YSc2Pd4In (10-10) surface (space group R-3m, no. 166), film 4.0 angstroms in thickness / MS-PBEl / work function φ: 3.11 eV
Sn3P4 (11-20) surface (space group R-3m, no. 166), film 4.1 angstroms in thickness / r2SCAN+D3(BJ)-ATM (remark: doubtful) / electronic DOS in a window of about ±0.2 eV centered on the Fermi energy: 0.353 states/eV per atom
tetragonal GeP (space group I4mm, no. 107), neutral interstitial P, 32-atom host supercell, P-rich regime / HSE06 hybrid DFT (remark: doubtful: it includes the strain energy of another functional's geometry) / defect formation enthalpy ΔH_f: 2.67 eV
Ti4TaNbP2 (space group Amm2, no. 38) / DFT (PBEsol) / E_f: -0.88 eV/atom